Task: estimate the r²SCAN molecular dynamics result for the recoil ejection of AlF2 from the surface of rearranged form of amorphous Al2O3 with OH, then modified (added HF: 5.4 per nm²) (kick along the outward normal to the group AlF2 as a whole, which has 2 Al-O and 1 Al-F bonds to the surface and whose Al lies 1.29 Å below the highest atom, 1.11 nm² cell at 0 K, one trajectory after a recoil of 10.2 eV, the departing fragment being the kicked atoms with any ligands that hung on them, less any that have broken away) (remark: may be off, as the trajectory didn't conserve energy well; a learned potential made the glass).
Answer: elevation gain of the departing fragment at 10.3 fs 0.55 Å, elevation gain of the departing fragment at 20.8 fs 1.06 Å, elevation gain of the departing fragment at 32.8 fs 1.54 Å, elevation gain of the departing fragment at 47.8 fs 2.02 Å, elevation gain of the departing fragment at 65.8 fs 2.51 Å and elevation gain of the departing fragment at 98.17 fs 3.00 Å

Q: What does RPBE on rescaled r²SCAN geometries give for a free-standing 2 nm diameter [110] nanowire of MoSi2 (I4/mmm) (106 atoms per repeat, as Mo36Si70) (remark: not checked against measurements)?
A: The energy ΔE above the bulk crystal at T = 0 K with Mo metal as the reservoir for atoms in excess of stoichiometry is 0.364 eV atom⁻¹ and the nominal-area surface energy γ (0 K, excess atoms at the chemical potential of bulk Mo metal) is 2.14 J/m^2.

Task: estimate the LAK on r²SCAN geometries result for an H atom (neighbours Zn at 1.64 Å (which has 3 O), In at 2.02 Å (4 O); nearest O at 2.71 and 2.77 Å) at interstitial H (charge -1; as H on metal; nearest metals Zn at 1.6 Å, In at 2.0 Å, In at 3.3 Å, In at 3.3 Å and Zn at 3.4 Å) in amorphous multicomponent oxide with In, Ga and Zn cations in a mole ratio of 5:1:6 (remark: such values missed their lab check, which had only other elements; a learned potential made the glass; usually not the lowest form at this charge).
Answer: ²H NMR quadrupolar coupling parameter C_Q 0.046 MHz and electric field gradient asymmetry parameter 0.61

Q: What does DFT (PBEsol) give for diffusion of Nb along the (10-12)[1-210] symmetric tilt GB in hcp Ru (remark: the same calculation in r2SCAN missed its lab check)?
A: The E_m(Nb_Ru–V_Ru) along [1-210] is 2.53 eV and the E_m(Nb_Ru–V_Ru) along [10-1-1] is 3.12 eV.

Task: estimate the PBEsol + Kubo-Greenwood result for randomly placed Si atoms on Al sites in CuAl2 (I4/mcm) (11.9 per 100 lattice sites, or 18% of the Al sites, atoms at rest, averaged over directions).
Answer: ρ_res 12.4 μΩ-cm and specific residual resistivity of the defects ρ_0/c 1.0 μΩ cm per % of sites

Q: What does DFT (r2SCAN) give for an O atom (bonded to 2 In and 1 Ga; 3.60 Å from the defect) at an O vacancy holding one H (charge -1; as H on metal; the missing O was bonded to 1 In, 1 Ga and 1 Zn; nearest metals Ga at 1.5 Å, In at 1.8 Å, Zn at 2.1 Å, In at 3.6 Å and In at 3.6 Å) in amorphous multicomponent oxide with In, Ga and Zn cations in a mole ratio of 2:1:1 (remark: not checked against measurements; a learned potential made the glass; it may ionize in a larger cell; metals trap two of the electrons, and in HSE06 such forms are almost never as stable as charge +1; without the cell's charged background, about 0.2 eV higher per unit of positive charge; with the core hole its sign may differ)?
A: The initial-state O 1s core-level binding energy shift relative to the O average in the defect-free film is 0.08 eV and the O 1s binding energy shift without final-state effects, relative to the same atom in the absence of the defect is -0.13 eV.

Task: estimate the hybrid DFT (HSE06) result for the Cu–Mg complex (CuZn–MgZn) in zinc oxide (charge +1, spin 1, about C1 symmetry, nucleus: Zn with 4 O at 1.95 to 2.04 Å, 3.29 Å from the atom with the most spin) (remark: the isotropic part lacks core polarization).
Answer: isotropic part of the zinc-67 hyperfine coupling -3.77 MHz and axial hyperfine parameter b(⁶⁷Zn) (where A∥ = a + 2b) -0.43 MHz

Task: estimate the DFT (r2SCAN) result for an In atom (bonded to 7 O at 2.09 to 2.35 Å) in amorphous indium-gallium oxide (3:1 In:Ga) (melt-quench model no. 6, without defects) (remark: such values missed their lab check, which had only other elements; a learned potential made the glass).
Answer: ¹¹⁵In quadrupolar coupling constant C_Q -186 MHz and electric field gradient asymmetry parameter 0.62

Task: estimate the hybrid DFT (HSE06) result for Hf on Mg's site in Mg3CdTe4 (P-43m) (an ordered alloy).
Answer: zero-phonon line (ZPL) for hole capture at q = +1 1.42 eV, lattice reorganization energy λ (h⁺ capture, initial q = +1) 0.27 eV, average vibrational quantum for hole capture by a center of charge +1 22 meV, S (Huang–Rhys, lower bound) for h⁺ capture at q = +1 12.2, ΔE_b (classical, nonradiative hole capture, q = +1) 1.20 eV and emission maximum assuming radiative hole capture by a center of charge +1 1.15 eV

Q: What does PBEsol ΔSCF on r²SCAN+rVV10 geometries give for a Cl atom (bonded to 3 Rh of the surface) of reacted NbCl5 (split into Cl4Nb (on Rh) and Cl (on Rh)) on bare Rh(111) slab (1.01 nm⁻² coverage) (remark: not checked against measurements; other products may be lower)?
A: The ΔE_B(Cl 2p3/2) + Φ(adsorbate-free surface), relative to the average over 5 Cl bonded to Nb in gaseous NbCl5 is -1.82 eV.

Task: estimate the r²SCAN+rVV10 result for the removal of one surface atom as GaCl3(g) on initially bare a-InGaZnO4 with 3.4 HCl adsorbed per nm² (1.16 nm² slab cell) (remark: not checked against measurements; a rebuilt layer, which a real surface needn't reach; an upper bound; one patch of a glass that a learned potential made).
Answer: removal energy at the easiest site found, with any ligands taken from the surface 5.47 eV

Q: What does LAK on r²SCAN geometries give for an O atom (bonded to 1 Ga and 3 Zn; 3.12 Å from the defect) at an O vacancy with one H 2.4 Å away (charge -1; as H on metal; the missing O was bonded to 1 Ga and 3 Zn; the metals nearest to the vacant site are Zn at 1.6 Å, Ga at 1.8 Å, Zn at 2.0 Å, Zn at 2.5 Å and Zn at 3.5 Å) in amorphous gallium-zinc oxide (1:2 Ga:Zn) (remark: such values missed their lab check; a learned potential made the glass; metals trap two of the electrons, and in HSE06 such forms are almost never as stable as charge +1)?
A: The NQCC C_Q for ¹⁷O is -3.31 MHz.

Q: What does r²SCAN ΔSCF give for the La–vacancy complex (LaZr–VO) in zirconium silicate (I41/amd) (charge +1, atom: O with 2 Si at 1.65 to 1.75 Å and 1 Zr at 2.33 Å, 4.2 Å from the defect) (remark: such values missed their lab check)?
A: The E_B(O 1s) − E_B(O 1s, perfect crystal) is 1.63 eV, the O 1s initial-state CLS vs. defect-free bulk is 1.35 eV and the core-hole screening component of the oxygen 1s XPS chemical shift vs. the defect-free crystal is 0.28 eV.

Q: What does LAK ΔSCF on r²SCAN geometries give for an O atom (bonded to 3 Al at 1.76 to 1.94 Å; 2.7 Å from the defect's centre; 3.6 Å into the amorphous Al2O3 from the electrode's outer plane) at interstitial Cl (2.2 Å into the amorphous Al2O3 from the electrode's outer plane) in a stack of Mo(110)/a-Al2O3/Mo(110) stack with 6.2 extra O atoms per nm² (remark: atoms' shifts narrowly missed their lab check; one small model of the interface; the stack has a lower, rebuilt form; includes a wider rearrangement of the stack; the shift's zero is unsure by a few tenths of an eV)?
A: The shift in the oxygen 1s core-electron binding energy from its mean between 3 and 5.5 Å from the metal in defect-free amorphous Al2O3 is -0.59 eV.

Task: estimate the LAK on r²SCAN geometries result for an O atom (bonded to 3 In and 1 Ga; 3.24 Å from the defect) at interstitial H (charge -1; as a hydroxyl; nearest metals Ga at 2.3 Å, Ga at 2.4 Å, In at 2.6 Å, In at 2.8 Å and Ga at 3.0 Å) in amorphous indium-gallium oxide (2:1 In:Ga) (remark: such values missed their lab check; a learned potential made the glass; it may ionize in a larger cell; metals trap two of the electrons, and in HSE06 such forms are almost never as stable as charge +1; includes a lasting rearrangement of the glass).
Answer: NQCC C_Q for ¹⁷O -1.37 MHz

Q: What does r²SCAN+rVV10 give for the band of the Ir-Si stretch of Si bonded to Ir and three Si (mixed with the motion of the slab's own bonds; one mode per cell) at the reacting site after the step Si-H* + Ir(acac)3 → Si-Ir(acac)2* + Hacac on Si(100)-(2×1), with one H on each dimer atom (1.2 nm² cell) (remark: the product may have lower forms)?
A: The mean bond length ⟨r⟩ of the stretching bonds is 2.308 Å and the axial component of the bond's Cartesian interatomic force constant is 9.6 eV/Å².